{"formula": "Sn2SSe3", "sg": "P21/m", "case": "sheet, 2 layers", "xc": "RPBE+D3", "IP [eV]": 5.75}
{"formula": "MgScAlO₄", "sg": "R3m", "case": "(112̄0) face, film thickness 8.2 Å", "xc": "PBE+D2", "IP [eV]": 5.65}
{"formula": "Mg₃O₂Se", "sg": "P3̄m1", "case": "(112̄0) face, film thickness 8.3 Å", "xc": "PBE", "conduction band minimum below the vacuum level [eV]": 4.04}
{"formula": "ordered AgCl₀.₆Br₀.₄", "sg": "Immm", "case": "(100) face, film thickness 3.9 Å", "xc": "LDA", "calculated band-gap energy [eV]": 2.15}
{"formula": "HfTaSi₂", "sg": "R3̄m", "case": "neutral vacant silicon site (Va_Si), supercell of 28 atoms", "xc": "PBE", "average DOS within approximately ±0.4 eV of the Fermi level [states/eV per atom]": 0.410}
{"formula": "BiSbSe2Te", "sg": "R3m", "case": "sheet, 1 layer", "xc": "LDA", "enthalpy of formation [eV per atom]": -0.14}
{"formula": "NaTlIn2C2", "sg": "P-6m2", "case": "Pb substituting for Tl, 1 in 4", "xc": "PBEsol", "length of lattice vector a [angstrom]": 3.722, "unit cell dimension c [angstrom]": 9.809, "⟨d_NN⟩ (dopant site, 18-fold coordination) [angstrom]": 3.554, "volume change per atom [%]": -0.696}
{"formula": "ordered PbS₀.₅Se₀.₅", "sg": "P2/m", "case": "(110) face, film thickness 3.7 Å", "xc": "PBEsol", "IP [eV]": 4.21}